Simulation summary

Q: What does r²SCAN give for SrYScTe4 [P2/m] (remark: without LO-TO splitting)?
A: The top optical phonon is 224 cm-1.

Q: What does HSE06+D3 give for Hf2PtS6 [P-3m1] (-2% [11-20] uniaxial strain)?
A: The calculated smallest direct gap is 2.285 eV, the energy relative to the unstrained cell is 4.378 meV/atom and the uniaxial stress, positive in tension is -3.234 GPa.

Task: estimate the DFT-LDA result for NaBaSF [P4/nmm] (+2.4% [001] uniaxial strain).
Answer: calculated band gap 2.96 eV

Q: What does CHGNet 0.3.0 (machine-learned potential) give for niobium gallium carbide MAX phase [P63/mmc] ((10-10) biaxial strain, ε = +1.6%) (remark: without LO-TO splitting)?
A: The top optical phonon is 371 cm-1.

Task: estimate the r²SCAN result for nickel digermanide (NiGe2) [Pnnm].
Answer: electron-phonon coupling constant λ 0.405 and electrons' mean free path at 300 K 7.948 nm

Q: What does optB88-vdW give for Mg2Ge3 [Pnnm]?
A: The volume is 21.2 Å³/atom.

Task: estimate the HSEsol result for hexagonal tungsten mononitride [P-6m2].
Answer: calculated band gap 0.00 eV

Q: What does BLYP+SOC give for NaCoF6 [R-3]?
A: The largest spin moment on one atom is 1.269 μB and the largest orbital moment on one atom, in size is 0.160 μB.

Q: What does GGA-PBEsol give for LiZrIrSi [F-43m]?
A: The elastic constant C44 is 102.4 GPa, the Poisson's ratio (Hill average) is 0.299, the longitudinal speed of sound in a polycrystal is 5.520 km/s, the transverse speed of sound in a polycrystal is 2.954 km/s and the elastic Debye temperature is 402.7 K.

Task: estimate the GGA-PBEsol result for InAl2As2P [P3m1] (remark: without LO-TO splitting).
Answer: top optical phonon 381 cm-1

Task: estimate the r²SCAN result for GaAlInB2N5 [Cm] (-1.6% biaxial strain in the (001) plane) (remark: without LO-TO splitting).
Answer: top optical phonon 1026 cm-1

Task: estimate the r²SCAN result for ordered Cs1.25K0.75S0.5Se0.5 [Cm] (-2.4% [100] uniaxial strain).
Answer: static permittivity 6.7

Task: estimate the HSE12 result for CaPd2Au4 [I4/mmm].
Answer: density of states within about 0.2 eV of the Fermi level 0.231 states/eV per atom

Q: What does PBEsol+DMFT give for cobalt phosphosulfide (CoPS) [Pmn21] (-2% [100] uniaxial strain)?
A: The largest lasting moment of a d shell in the paramagnet is 0.000 μB and the largest instantaneous moment of a d shell is 1.302 μB.

Q: What does GFN1-xTB (tight binding) give for NbSi4C2Ge3 [Imm2]?
A: The volume is 17.5 Å³/atom.

Task: estimate the GGA-PBEsol result for Ti2Ge [I4/mmm].
Answer: volume 15.5 Å³/atom